[PBEsol ΔSCF on r²SCAN+rVV10 geometries] AlN(0001) with 75% OH and 25% H2O on the top-layer Al sites, Hf atom (in Cl3Hf; bonded to 3 Cl, and to 3 O of the surface) of reacted HfCl4 (split into Cl3Hf (on O) and Cl (with no bond to the surface)), coverage 1.00 per nm² (remark: not checked against measurements; the slab has an unscreened polarization field; the surface is metastable, as it has a lower form; other products may be lower; less sure for a transition metal in a compound): core-level Hf 4f7/2 binding-energy shift (relative to Hf bonded to 4 Cl in gaseous HfCl4) = -2.38 eV
[HSE06 ΔSCF on r²SCAN+rVV10 geometries] a-HfO2 (6.7 OH/nm²), surface Hf atom (bonded to 7 O; 2.5 Å below the adsorbate-free surface's top heavy atom) beside intact adsorbed AlMe3, coverage 0.84 per nm² (remark: its lab check passed, but had no case like this; one small patch, and a learned potential made the glass; a bond of the surface opens; less sure for a transition metal in a compound): core-level Hf 4f7/2 binding-energy shift (relative to the substrate's own line) = 0.68 eV
[PBEsol ΔSCF on r²SCAN+rVV10 geometries] α-cristobalite SiO2(101) with 2.4 OSiMe3 and 2.4 OH per nm², Hf atom (bonded to 4 Br, and to O of the surface) of intact adsorbed HfBr4, coverage 0.61 per nm² (remark: not checked against measurements; one of several forms of this termination; less sure for a transition metal in a compound): core-level Hf 4f7/2 binding-energy shift (relative to Hf bonded to 4 Br in gaseous HfBr4) = -1.49 eV
[HSE06 ΔSCF on r²SCAN+rVV10 geometries] α-Al2O3 (0001) (hydroxylated, bridging OH: 15.3 nm⁻²), Hf atom (in Cl2Hf; bonded to 2 Cl, and to 4 O of the surface) of the adsorbed product of the step O-H* + O-HfCl3* → (O)2HfCl2* + HCl (earlier: HfCl4 binds at O-H and loses Cl as HCl), coverage 0.73 per nm² (remark: not checked against measurements; the product may have lower forms; less sure for a transition metal in a compound): core-level Hf 4f7/2 binding-energy shift (relative to Hf bonded to 4 Cl in gaseous HfCl4) = -3.73 eV
[RPBE ΔSCF on r²SCAN+rVV10 geometries] (111) face of TiN with a full O adlayer, one-third H-capped, occupying the positions of the missing next N layer, Hf atom (bonded to 4 Cl, and to O of the surface) of intact adsorbed HfCl4, coverage 1.08 per nm² (remark: not checked against measurements; an idealized termination; less sure for a transition metal in a compound): core-level Hf 4f7/2 binding-energy shift (relative to Hf bonded to 4 Cl in gaseous HfCl4, after adding the adsorbate-free surface's work function) = -3.91 eV
[r²SCAN ΔSCF on r²SCAN+rVV10 geometries] gaseous dichlorobis(cyclopentadienyl)hafnium (HfCp2Cl2), Hf atom (bonded to 2 Cl and 10 C), isolated molecule (remark: its lab check passed, but lacked some of these elements; less sure for a transition metal in a compound): core-level Hf 4f7/2 binding-energy shift (relative to Hf bonded to 4 Cl in gaseous HfCl4) = -2.06 eV, initial-state part of the Hf 4f7/2 shift (relative to Hf bonded to 4 Cl in gaseous HfCl4) = -1.47 eV, final-state (screening) part of the Hf 4f7/2 shift (relative to Hf bonded to 4 Cl in gaseous HfCl4) = -0.59 eV
[HSE06 ΔSCF on r²SCAN+rVV10 geometries] Si(100)-(2×1) with two H atoms per dimer, one at each end, Hf atom (in Cl3Hf; bonded to 3 Cl, and to Si of the surface) of the adsorbed product of the step Si-H* + HfCl4 → Si-HfCl3* + HCl, coverage 0.85 per nm² (remark: not checked against measurements; the product may have lower forms; less sure, as electrons probably drifted into a level that the hole pulls down; less sure for a transition metal in a compound): core-level Hf 4f7/2 binding-energy shift (relative to Hf bonded to 4 Cl in gaseous HfCl4) = -2.62 eV